With HSE06, we obtain for AcCuSe₂ (Pnma) a calculated bandgap energy of 1.4 eV.
With HSE06, we obtain for PbTi₂SnO₆ (P-1) a calculated bandgap energy of 2.7 eV.